DFT results

Q: What does MACE-MPA-0 (machine-learned potential) give for a neutral Pt vacancy (VPt) in Ti<sub>2</sub>PtAl<sub>3</sub> (Cmmm) (vs. pure elements, 36 atoms/cell)?
A: The E<sub>form</sub> is 3.36 eV.